Computed values

Q: What does optPBE-vdW give for SiC (P-4m2)?
A: The ΔH<sub>f</sub> is 0.6 eV/atom.
Experimentally, SiC (phase not stated) has a formation enthalpy of -65.3 kJ/mol (298 K, marked uncertain).

Q: What does DFT-HSE06 give for half-Heusler MgCuSb (F-43m)?
A: The ΔH<sub>f</sub> is -0.4 eV/atom.